Computed values

tantalum silicide (TaSi2) [P6_222], silicon atoms randomly occupying tantalum lattice sites, defect-to-lattice-site ratio 12.2:100, corresponding to 37% of the tantalum positions by DFT (PBEsol) (remark: the lattice partly rebuilt itself on relaxing) => typical distance from Ta to the nearest Ta 3.23 Å, typical distance from Ta to the nearest Si 2.59 Å, typical distance from Si to the nearest Si 2.46 Å
Al3Ta intermetallic [I4/mmm], tantalum atoms randomly occupying aluminum lattice sites, D0₂₂ structure, 6.2 defects per 100 lattice sites, i.e. 8% of the Al sublattice by DFT (PBEsol) => typical distance from Ta to the nearest Ta 2.84 Å, typical distance from Ta to the nearest Al 2.72 Å, typical distance from Al to the nearest Al 2.72 Å